DFT results

| Compound | System | Theory | Remark | Result |
|---|---|---|---|---|
| Ru(0001) surface with a 1/4 ML p(2×2) oxygen adlayer in hcp hollow sites | N atom (bonded to 2 C and Al; one of 3 alike) of intact adsorbed Al(NMe2)3, areal coverage of 0.99 per square nanometer | RPBE ΔSCF on r2SCAN+rVV10 geometries | its lab check passed, but had no case like this | N 1s XPS peak position on a Fermi-referenced binding-energy scale calibrated with one measured line 397.68 eV |
| β-Si3N4(0001) (6.0 NH2/nm², 6.0 NH/nm²) | N atom (in C10H24MoN3; bonded to C and Mo; one of 2 alike) of the adsorbed product of the step N-H* + Mo(NtBu)2(NMe2)2 → N-Mo(NtBu)2(NMe2)* + HNMe2, areal coverage of 0.67 per square nanometer | r2SCAN ΔSCF on r2SCAN+rVV10 geometries | its lab check passed, but had no case like this; the product may have lower forms | N 1s core-level binding energy (CLBE, from the surface's pre-adsorption vacuum level, aligned to one measured peak) 401.30 eV; N 1s core-level shift with respect to the substrate line 0.88 eV; initial-state component of the N 1s binding energy shift with respect to the substrate line 1.48 eV; final-state (screening) contribution to the N 1s binding energy shift from the substrate line -0.60 eV |
| pristine Ir(111) | N atom (in C6H18N3Sn; bonded to 2 C and Sn, and to Ir of the surface; one of 2 alike) of reacted Sn(NMe2)4 (split into C6H18N3Sn (on Ir) and C2H6N (on Ir)), areal coverage of 0.98 per square nanometer | RPBE ΔSCF on r2SCAN+rVV10 geometries | its lab check passed, but had no case like this; other products may be lower | N 1s XPS peak position on a Fermi-referenced binding-energy scale calibrated with one measured line 398.57 eV |
| α-cristobalite SiO2(101) with 4.9 single silanols per nm² | N atom (in C3H10HfNO2; bonded to 2 C and Hf) of the adsorbed product of the step O-Hf(NEtMe)2(OH)* + H2O → O-Hf(NEtMe)(OH)2* + HNEtMe (earlier: Hf(NEtMe)4 binds at O-H and loses NEtMe as HNEtMe, then H2O replaces the grafted group's NEtMe with OH, releasing HNEtMe), coverage 0.61 per nm² | PBEsol ΔSCF on r2SCAN+rVV10 geometries | its lab check passed, but had no case like this; the product may have lower forms | N 1s core-level binding energy (CLBE, from the surface's pre-adsorption vacuum level, aligned to one measured peak) 403.60 eV |
| AlN(10-10) with one OH adsorbed at each top-layer Al site and one H at each top-layer N site | surface N atom (bonded to 4 Al; 2.6 Å below the surface's top heavy atom; one of 6 alike) | PBEsol ΔSCF on r2SCAN+rVV10 geometries | its lab check passed, but had no case like this; the surface is metastable, as it has a lower form | N 1s core ionization energy (vacuum-level reference, calibrated using one measured peak) 401.96 eV; N 1s core-level shift with respect to the substrate line 0.09 eV |
| bare TiN(100) | surface N atom (bonded to 5 Ti, and to Ru of the adsorbate; 0.1 Å below the adsorbate-free surface's top heavy atom) beside intact adsorbed RuO4, coverage 0.86 per nm² | PBEsol ΔSCF on r2SCAN+rVV10 geometries | its lab check passed, but had no case like this; partly dissociated, with a bond stretched by over 18% | N 1s XPS peak position on a Fermi-referenced binding-energy scale calibrated with one measured line 397.69 eV; N 1s core-level shift with respect to the substrate line 0.26 eV |
| Si(100)-(2×1), with one OH and one H on each dimer, and every OH on the same side of the row | N atom (in N2, which has no bond to the surface; bonded to N; one of 2 alike) of reacted N2O (split into N2 (with no bond to the surface) and O (on Si)), coverage 0.85 per nm² | HSE06 ΔSCF on r2SCAN+rVV10 geometries | other products may be lower; less sure, as electrons probably drifted into a level that the hole pulls down; a charge-transfer final state, so the main line may lie higher | N 1s core-level binding energy (CLBE, from the surface's pre-adsorption vacuum level, aligned to one measured peak) 406.34 eV |
| amorphous InGaZnO4 with 6.9 OH per nm² | N atom (in C10H31N5Ta; bonded to 2 C and Ta; one of 3 alike) of reacted Ta(NMe2)5 (turned into C10H31N5Ta (with H from the slab, on Ga and O)), coverage 0.86 per nm² | r2SCAN ΔSCF on r2SCAN+rVV10 geometries | its lab check passed, but had no case like this; one small patch, and a learned potential made the glass; the surface is metastable, as it has a lower form; other products may be lower | N 1s core-level binding energy (CLBE, from the surface's pre-adsorption vacuum level, aligned to one measured peak) 402.95 eV |
| OH-terminated m-HfO2(-111) (terminal OH: 2.3 nm⁻², bridging OH: 2.3 nm⁻²) | N atom (bonded to 3 F, and to Hf of the surface) of intact adsorbed NF3, areal coverage of 0.76 per square nanometer | HSE06 ΔSCF on r2SCAN+rVV10 geometries | its lab check passed, but had no case like this; at best metastable, as a reacted form is lower; less sure, as electrons probably drifted into a level that the hole pulls down | N 1s core-level binding energy (CLBE, from the surface's pre-adsorption vacuum level, aligned to one measured peak) 413.22 eV |
| half-monolayer (2×1) phase of O in triply coordinated sites on Mo(110) | N atom (bonded to 3 H, and to Mo of the surface) of intact adsorbed NH3, areal coverage of 0.89 per square nanometer | r2SCAN ΔSCF on r2SCAN+rVV10 geometries | - | N 1s XPS peak position on a Fermi-referenced binding-energy scale calibrated with one measured line 400.30 eV |
| bare Rh(111) | N atom (bonded to 3 C, and to Rh of the surface) of intact adsorbed NMe3, coverage 1.01 per nm² | RPBE ΔSCF on r2SCAN+rVV10 geometries | its lab check passed, but had no case like this | N 1s XPS peak position on a Fermi-referenced binding-energy scale calibrated with one measured line 400.13 eV |
| clean C54 TiSi2(001) surface | N atom (bonded to O, and to 2 Si and Ti of the surface) of intact adsorbed NO, areal coverage of 0.64 per square nanometer | r2SCAN ΔSCF on r2SCAN+rVV10 geometries | its lab check passed, but had no case like this; the thin slab distorts; the surface is metastable, as it has a lower form; at best metastable, as a reacted form is lower | N 1s XPS peak position on a Fermi-referenced binding-energy scale calibrated with one measured line 398.66 eV |